{"formula": "Cd3ZnMg4S8", "sg": "No. 1", "xc": "DFT-r2SCAN", "CBM effective mass [m₀]": 0.23}
{"formula": "CdAg2SiSeTe3", "sg": "No. 8", "xc": "DFT-r2SCAN", "CBM effective mass [m₀]": 0.10}
{"formula": "In2Ga2SSe3", "sg": "Pm", "case": "sheet, 2 layers", "xc": "mTASK", "CBM effective mass [m₀]": 0.25}
{"formula": "Sc4TeSe5", "sg": "C2", "xc": "AM05", "CBM effective mass [m₀]": 1.26}
{"formula": "ordered ZrS1.75Se0.25", "sg": "No. 8", "xc": "TASK", "remark": "doubtful", "CBM effective mass [m₀]": 0.68}
{"formula": "Li2BaSiSTe3", "sg": "Cm", "xc": "DFT-HSE06", "CBM effective mass [m₀]": 0.34}
{"formula": "Janus SnSSe", "sg": "No. 156", "case": "free-standing 2D crystal, thickness of 2 layers", "xc": "DFT (LDA)", "CBM effective mass [m₀]": 0.32}
{"formula": "HfSnS4", "sg": "P21/m", "xc": "r²SCAN+D3(BJ)", "CBM effective mass [m₀]": 0.83}
{"formula": "Na2ZnTiSSe3", "sg": "Cm", "xc": "DFT-PBEsol", "remark": "doubtful", "CBM effective mass [m₀]": 0.82}
{"formula": "MnPd2O6", "sg": "P-31m", "xc": "rVV10", "CBM effective mass [m₀]": 0.69}
{"formula": "HgCd4S3Se2", "sg": "No. 44", "xc": "DFT-r2SCAN", "CBM effective mass [m₀]": 0.10}
{"formula": "CdK2Rb2P2", "sg": "No. 166", "xc": "DFT-PBEsol", "CBM effective mass [m₀]": 0.26}
{"formula": "BaPbZr2O6", "sg": "R3", "xc": "r²SCAN+rVV10", "CBM effective mass [m₀]": 1.29}
{"formula": "Sb6S4Te5", "sg": "No. 8", "case": "free-standing 2D crystal, 1 ML", "xc": "DFT (LDA)", "CBM effective mass [m₀]": 0.13}
{"formula": "Ga3AlIn4S6Se2", "case": "free-standing 2D crystal", "xc": "DFT (LDA)", "CBM effective mass [m₀]": 0.21}
{"formula": "Zn4Mg4Te3Se5", "sg": "No. 1", "xc": "DFT-PBEsol", "CBM effective mass [m₀]": 0.13}